DFT results

AlH2Br on Mo(110) / rev-vdW-DF2 (remark: some starts fell apart, so it may be short-lived) / minimum adsorbate–surface Al–Mo distance 2.64 angstrom / minimum adsorbate–surface H–Mo distance 1.83 angstrom / intra-adsorbate Al–Br bond length 2.27 angstrom / longest intra-adsorbate Al-H bond length 1.84 angstrom